Computed values

We ran LDA on Ca2Bi2AlBO8 (Cm) (remark: doubtful: it includes the strain energy of another functional's geometry) and found that its energy of mixing from CaBiBO4 and CaBiAlO4 in the C2/m structure is 16.68 meV/atom.